Computed values

Li1 O14 V8 [#6] was studied in r²SCAN (remark: the magnetic order is undecided), where its magnetic moment per atom equals 0.09 μB per atom.